Simulation summary

Rb₃ScF₆ [No. 225]; DFT-r2SCAN; onset of strong absorption (10 per μm): 8.090 eV; reflectance at 589 nm: 3.437 %; refractive index at 589 nm: 1.455; extinction coefficient at 589 nm: 0.000; refractive index at 193 nm: 1.595; extinction coefficient at 193 nm: 0.000
TlGeBiI₆ [No. 149], cell parameters taken from CsGeBiI₆; MS0 (remark: doubtful); mean electron mass: 0.40 m_e
SrPtCuGa₂ [No. 129], (001) plane strained biaxially by +1.5%; DFT-HSE06; theoretical band gap: 0.00 eV
Co7Sn [Fm-3m], +2.4% uniaxial strain along [110]; LAK; net moment: 1.58 μB/atom